HSE predicts that AuCuTeSe3 (space group P21/m) has a computed largest spacing between adjacent energy levels near the Fermi level of 0.340 eV and a computed highest occupied to lowest unoccupied eigenvalue gap of 0.340 eV.
GGA-PBEsol predicts that the HfZrTa₂Si₂ (100) surface (space group I4mm) (5.7 Å film) has a work function φ of 4.07 eV.
r²SCAN gives the (100) surface of CeRh2B2C (space group I4/mmm) (5.7 Å film) a specific surface energy of 2.21 J/m^2.
BEEF-vdW gives Zn2SiO4 (space group I-42m) a Debye characteristic temperature from elastic data of 431.3 K. Experiment gives Zn2SiO4 (willemite, R-3) a Debye temperature of 815 K (298 K, calorimetric, effective value from heat capacity at room temperature).
r²SCAN gives the delafossite YCuO₂ (101̄0) surface (space group R3̄m) (7.1 Å film) (remark: doubtful: it includes the strain energy of another functional's geometry) a specific surface energy of 2.15 J/m^2.
rMS-RPBEl predicts that a Si-for-Bi substitution (site 2 of 2) in LiIrBi₂O₆ (space group R3) (1 in 6) has a D(E) averaged from about 0.4 eV below to about 0.4 eV above E_F of 0.428 states/eV per atom.
MGGAC predicts that the Ca₃Mg₂Ag (110) surface (space group P4/mmm) (10.5 Å film) has a work function φ of 2.96 eV.
HSE gives a neutral Nb-on-Ta antisite in TaNb2Mn3 (space group P4/mmm) (24-atom cell, from the pure elements) (remark: doubtful: it includes the strain energy of another functional's geometry) a formation enthalpy of 0.34 eV.